Computed values

DFT-HSE06 gives Al_Zr–Y_Zr in m-zirconium dioxide (charge -1, spin 1/2, about C1 symmetry, nucleus: Zr with 7 O at 2.08 to 2.22 Å, 3.2 Å from the atom with the most spin) (remark: this charge is never the stable one; the isotropic part is numerically unsure by about 3 MHz; the isotropic part lacks core polarization) a ⁹¹Zr principal hyperfine coupling constant of smallest magnitude of 4.67 MHz, an A(⁹¹Zr) principal value (middle in magnitude) of 4.98 MHz and a zirconium-91 principal hyperfine coupling (largest in magnitude) of 5.48 MHz.